First-principles data

Within r2SCAN meta-GGA, CsK$_2$HoP$_2$O$_8$ in No. 164 is found to have a m$_e$* of 0.48 m0.
Sc$_2$ZnS$_4$ in No. 62 was studied in r2SCAN meta-GGA, where its m$_e$* equals 1.40 m0.
Within r2SCAN meta-GGA, Sr$_6$BP$_5$O$_{20}$ in No. 120 is found to have a m$_e$* of 0.58 m0.
Within r2SCAN meta-GGA, SrTe$_2$O$_5$ in No. 14 is found to have a m$_e$* of 1.00 m0.
Within r2SCAN meta-GGA, LiGd2OsO6 in P21/c is found to have a m$_e$* of 13.00 m0.
Within r2SCAN+rVV10, C26H30O10 in P-1 is found to have a m$_e$* of 5.90 m0.
AgCeCl$_6$ in No. 12 was studied in r2SCAN+rVV10, where its m$_e$* equals 5.90 m0.
Pb3AlF9·H2O in P-1 was studied in r2SCAN meta-GGA, where its m$_e$* equals 1.50 m0.